r2SCAN run on rutile SnO2, Pb replacing Sn (remark: this charge state isn't settled) finished: closest lead–oxygen distance, charge state +1 = 2.09 Å, Pb off-site displacement, q = +1 = 0.08 Å
HSE06 run on beta-Ga2O3 [C2/m], Pb replacing Ga, Wyckoff position 4i, 6-fold coordinated by O, average bond length 2.00 Å finished: closest lead–oxygen distance, charge state +1 = 2.09 Å, Pb off-site displacement, q = +1 = 0.05 Å, closest lead–oxygen distance, charge state -1 = 2.28 Å, Pb off-site displacement, q = -1 = 0.26 Å
HSE06 run on HfZrO4 [Cmmm], Pb replacing Hf (remark: this charge state isn't settled) finished: closest lead–oxygen distance, charge state +2 = 2.04 Å, Pb off-site displacement, q = +2 = 0.37 Å, closest lead–oxygen distance, charge state 0 = 2.12 Å, Pb off-site displacement, q = 0 = 0.00 Å, closest lead–oxygen distance, charge state -2 = 2.32 Å, Pb off-site displacement, q = -2 = 0.01 Å
r2SCAN run on monoclinic HfO2 [P21/c], Pb replacing Hf finished: closest lead–oxygen distance, charge state 0 = 2.11 Å, Pb off-site displacement, q = 0 = 0.05 Å
HSE06 run on m-ZrO2, Pb replacing Zr (remark: this charge state isn't settled) finished: closest lead–oxygen distance, charge state +2 = 2.08 Å, Pb off-site displacement, q = +2 = 0.22 Å, closest lead–oxygen distance, charge state 0 = 2.11 Å, Pb off-site displacement, q = 0 = 0.04 Å, closest lead–oxygen distance, charge state -2 = 2.26 Å, Pb off-site displacement, q = -2 = 0.11 Å
HSE06 run on hexagonal La2O3 [P-3m1], Pb replacing La finished: closest lead–oxygen distance, charge state +1 = 2.18 Å, Pb off-site displacement, q = +1 = 0.25 Å, closest lead–oxygen distance, charge state -1 = 2.40 Å, Pb off-site displacement, q = -1 = 0.06 Å
r2SCAN run on bixbyite In2O3 [Ia-3], Pb replacing In, at the 24d position, 6 × O at ⟨d⟩ = 2.19 Å (remark: this charge state isn't settled) finished: closest lead–oxygen distance, charge state 0 = 2.22 Å, Pb off-site displacement, q = 0 = 0.02 Å